Q: What does r²SCAN give for S on As's site at the As core of the perfect 60° dislocation in GaAs (space group F-43m) (Burgers vector 1/2⟨110⟩, line along ⟨110⟩, glide plane (111), core structure: glide set, with a 5/7 ring and a single period, one defect per 16.0 Å of line)?
A: The dNN(S) at the dislocation core, q = +1 is 2.37 Å, the Löwdin charge on S at the dislocation core in charge state +1 is -0.08 e, the separation between the most favourable binding site and the centre of the dislocation core in charge state +1 is 3.8 Å and the ΔV/V (Voronoi) of its most favorable site in the clean core (q = +1) is -7.4 %.

Q: What does r²SCAN give for S interstitial at the 90° Shockley partial dislocation in silicon (space group Fd-3m, no. 227) (Burgers vector 1/6⟨112⟩, line along ⟨110⟩, glide plane (111), core structure: glide set, with the double-period reconstruction, one defect per 15.4 Å of line)?
A: The dNN(S) at the dislocation core, q = 0 is 2.11 Å, the Löwdin charge on S at the dislocation core in charge state 0 is -0.26 e, the separation between the most favourable binding site and the centre of the dislocation core in charge state 0 is 2.6 Å and the ΔV/V (Voronoi) of its most favorable site in the clean core (q = 0) is 4.1 %.

Q: What does GGA-PBEsol give for S on Mo's site at the 1/2⟨111⟩ screw dislocation in Mo (space group Im-3m) (Burgers vector 1/2⟨111⟩, line along ⟨111⟩, one defect per 8.1 Å of line)?
A: The nearest-neighbor distance of S at the dislocation core is 2.55 Å, the Löwdin Q(S), core site is -0.08 e, the separation between the most favourable binding site and the centre of the dislocation core is 1.7 Å and the Voronoi excess volume of its most favourable core site before segregation is 3.3 %.

Task: estimate the GGA-PBEsol result for S interstitial at the 1/3⟨11-20⟩{1-100} edge dislocation in ruthenium (space group P6_3/mmc, no. 194) (b = 1/3⟨11-20⟩, ξ ∥ [0001], gliding on (1-100), periodic images of the defect 8.5 Å apart along the line).
Answer: S nearest-neighbour distance in bulk 2.09 Å and Löwdin charge of S in the bulk 0.46 e

Task: estimate the r²SCAN result for S_N at an (a+c)-type threading mixed dislocation in gallium nitride (space group P6_3mc, no. 186) (b = 1/3⟨11-23⟩, line direction [0001], slip plane (1-100), lowest-energy core found, one defect every 10.4 Å along the line).
Answer: d_min(S–X) in bulk, X = any neighboring atom, charge state +1 2.26 Å and Löwdin partial charge of S in the bulk for the +1 charge state -0.09 e

Q: What does GGA-PBEsol give for interstitial S at the 1/2⟨110⟩ 60° dislocation in Cu (space group Fm-3m) (Burgers vector 1/2⟨110⟩, line along ⟨110⟩, glide plane (111), one defect per 7.6 Å of line)?
A: The S nearest-neighbour distance in bulk is 2.07 Å and the Löwdin charge of S in the bulk is -0.63 e.

Q: What does GGA-PBEsol give for S on Ir's site at the 1/2⟨110⟩ 60° dislocation in Ir (space group Fm-3m) (Burgers vector 1/2⟨110⟩, line along ⟨110⟩, glide plane (111), one defect per 8.1 Å of line)?
A: The S nearest-neighbour distance in bulk is 2.31 Å and the Löwdin charge of S in the bulk is 0.06 e.

Q: What does GGA-PBEsol give for substitutional S on the W site at the 1/2⟨111⟩ edge dislocation in tungsten (space group Im-3m, no. 229) (dislocation with b = 1/2⟨111⟩ lying along ⟨112⟩ in the (110) slip plane, defect–image distance 7.7 Å along the line)?
A: The nearest-neighbor distance of S at the dislocation core is 2.35 Å, the Löwdin Q(S), core site is 0.12 e, the separation between the most favourable binding site and the centre of the dislocation core is 0.2 Å and the Voronoi excess volume of its most favourable core site before segregation is -3.0 %.